α-nitrogen [Pa3̄, no. 205], +0.75% shear, axes [001] and [110] | PET-MAD-S 1.6+D3(BJ) (machine-learned potential) | elastic strain energy: -0.688 meV per atom | tangential stress: 0.002 GPa
GdNbO4 [C2/c], +1% uniaxial strain along [010] | PET-OMat-S (machine-learned potential) | elastic strain energy: 0.676 meV per atom | σ (uniaxial, tension positive): 1.561 GPa
ScGe₂SbTe₅ [P3m1, no. 156], +1% equibiaxial strain in (0001) | rev-vdW-DF2 | elastic strain energy: 1.388 meV per atom | mean in-plane stress σ∥ (positive = tensile): 0.780 GPa
ordered ZnGeP₀.₅As₁.₅ [P1, no. 1], under uniaxial strain of -2% in the [100] direction | GGA-PBEsol | elastic strain energy: 2.897 meV per atom | σ (uniaxial, tension positive): -2.064 GPa
Zr₂IrRu₃ [R3̄m, no. 166], +0.75% equibiaxial strain in (0001) | rMS-RPBEl | elastic strain energy: 2.137 meV per atom | mean in-plane stress σ∥ (positive = tensile): 2.938 GPa
ordered Cd₀.₈Hg₀.₂Te₀.₄Se₀.₆ [Cm, no. 8], +3% equibiaxial strain in (100), other strain components zero | Stillinger-Weber (force field) | elastic strain energy: 18.49 meV per atom | mean in-plane stress σ∥ (positive = tensile): 3.104 GPa
O1-nickel dioxide, +1.12% shear, axes [112̄0] and [11̄00] | MACE-MPA-0+D3(BJ) (machine-learned potential) | elastic strain energy: 0.234 meV per atom | tangential stress: 0.621 GPa
pyrite-type lead dioxide [Pa3̄, no. 205], -0.5% equibiaxial strain in (001) | GGA-PBEsol | elastic strain energy: 0.482 meV per atom | mean in-plane stress σ∥ (positive = tensile): -1.033 GPa
Co₄Cu₅Ni [P2/m, no. 10], under uniaxial strain of -0.8% in the [100] direction | PET-OMat-S (machine-learned potential) | elastic strain energy: 0.404 meV per atom | σ (uniaxial, tension positive): -1.408 GPa
tetragonal zirconia, +0.75% shear, axes [001] and [110] | r²SCAN | elastic strain energy: 0.077 meV per atom | tangential stress: 0.227 GPa
spinel zinc gallate, +1% equibiaxial strain in (001) | GFN1-xTB (tight binding) | elastic strain energy: 0.707 meV per atom | mean in-plane stress σ∥ (positive = tensile): 0.944 GPa
SnGe₂SSe₅ [Cm, no. 8], +0.8% equibiaxial strain in (001) | rev-vdW-DF2 | elastic strain energy: 1.176 meV per atom | mean in-plane stress σ∥ (positive = tensile): 1.010 GPa
Y₂SnC [P6₃/mmc, no. 194], under uniaxial strain of -3.6% in the [112̄0] direction | PET-OMat-S (machine-learned potential) | elastic strain energy: 12.69 meV per atom | σ (uniaxial, tension positive): -4.966 GPa
MnFe₂Co₂ [Fmm2, no. 42], +1.12% shear, axes [010] and [001] | MEAM (force field) | elastic strain energy: 0.097 meV per atom | tangential stress: 0.240 GPa
Cr3Hf2Ta3C8 [P2/m], +4.5% uniaxial strain along [001], other dimensions held | PET-OMat-S (machine-learned potential) | elastic strain energy: 26.41 meV per atom | σ (uniaxial, tension positive): 17.30 GPa
rock-salt RbF [Fm-3m], +1% uniaxial strain along [110] | GGA-PBEsol | elastic strain energy: 0.222 meV per atom | σ (uniaxial, tension positive): 0.291 GPa
CaRhFeAsP [Imm2, no. 44], +0.75% shear, axes [010] and [001] | PET-OMat-S (machine-learned potential) | elastic strain energy: 0.122 meV per atom | tangential stress: 0.310 GPa
ZrAu₃ [Pmmn, no. 59], +3% equibiaxial strain in (010), other strain components zero | MACE-MPA-0 (machine-learned potential) | elastic strain energy: 31.89 meV per atom | mean in-plane stress σ∥ (positive = tensile): 8.402 GPa
TiSSe [I2₁2₁2₁, no. 24], under uniaxial strain of -1% in the [010] direction | PET-MAD-S 1.6+D3(BJ) (machine-learned potential) | elastic strain energy: 0.150 meV per atom | σ (uniaxial, tension positive): -0.184 GPa
BaAs2O6 [C2/c], +0.75% uniaxial strain along [001] | SevenNet-0+D3(BJ) (machine-learned potential) | elastic strain energy: 0.278 meV per atom | σ (uniaxial, tension positive): 0.836 GPa
Ca₅Pt₄ [C2/m, no. 12], +1.5% equibiaxial strain in (001) | SevenNet-0 (machine-learned potential) | elastic strain energy: 1.928 meV per atom | mean in-plane stress σ∥ (positive = tensile): 0.865 GPa
CsCl-type cobalt monosilicide [Pm3̄m, no. 221], -1.5% equibiaxial strain in (001) | r²SCAN+rVV10 (remark: doubtful) | elastic strain energy: 5.056 meV per atom
Ga₄Al₃SbAs₆ [R3m, no. 160], +0.75% shear, axes [112̄0] and [0001] | SG4 | elastic strain energy: 0.136 meV per atom | tangential stress: 0.245 GPa
Ag₇Ge [Fm3̄m, no. 225], +1% equibiaxial strain in (001), other strain components zero | PET-OMAD-S (machine-learned potential) | elastic strain energy: 2.431 meV per atom | mean in-plane stress σ∥ (positive = tensile): 2.267 GPa
ordered CdS₀.₅Se₀.₅ [R3̄m, no. 166], +3% shear, axes [11̄00] and [112̄0] | rev-vdW-DF2 | elastic strain energy: 1.725 meV per atom | tangential stress: 0.883 GPa
AgCuZnGeTe₄ [I4̄, no. 82], -2% equibiaxial strain in (001) | SevenNet-0 (machine-learned potential) | elastic strain energy: 2.483 meV per atom | mean in-plane stress σ∥ (positive = tensile): -0.657 GPa
SrSb₄O₆Br₂ [I4/mmm, no. 139], -1.5% equibiaxial strain in (001) | SevenNet-l3i5+D3(BJ) (machine-learned potential) | elastic strain energy: 3.922 meV per atom | mean in-plane stress σ∥ (positive = tensile): -2.420 GPa
InGa₅AsSb₅ [P3m1, no. 156], under uniaxial strain of +2.4% in the [0001] direction | GGA-PBEsol | elastic strain energy: 4.483 meV per atom | σ (uniaxial, tension positive): 2.217 GPa
Ni₃Cu₂Zn₃ [Immm, no. 71], +1.5% equibiaxial strain in (001) | PET-OMat-S (machine-learned potential) | elastic strain energy: 4.720 meV per atom | mean in-plane stress σ∥ (positive = tensile): 4.042 GPa
Zr3Se2Te4 [P-3m1], -2.25% biaxial strain in the (0001) plane | r²SCAN+rVV10 (remark: doubtful) | elastic strain energy: 9.047 meV per atom
LaGa₂ [P6/mmm, no. 191], under uniaxial strain of -1% in the [11̄00] direction | PET-OMat-S (machine-learned potential) | elastic strain energy: 0.864 meV per atom | σ (uniaxial, tension positive): -1.144 GPa
hcp Cu [P63/mmc], +4.5% biaxial strain in the (0001) plane | GFN1-xTB (tight binding) | elastic strain energy: 15.63 meV per atom | mean in-plane stress σ∥ (positive = tensile): 3.612 GPa